Calculated properties

Within LAK on r2SCAN geometries, an O atom (bonded to 3 Ga; 3.92 Å from the defect) at an O vacancy holding two H (charge 0; as two H on metals; the missing O was bonded to 2 In, 1 Ga and 1 Zn; nearest metals Ga at 1.7 Å, Zn at 2.0 Å, In at 2.2 Å, In at 2.6 Å and Zn at 3.3 Å) in melt-quenched amorphous InGaZnO4 (quench rate 3 K/ps) (remark: such values missed their lab check; a learned potential made the glass) is found to have a C_Q (e²qQ/h) of ¹⁷O of 4.15 MHz.